Simulation summary

When RuRhPt4Al6 (space group No. 139) is calculated with HSE06 (remark: doubtful: the cell and its end members may not have kept one structure), the mixing energy relative to RhPt2Al3 and RuPt2Al3 in the P4/mmm structure is -1.099 meV atom⁻¹.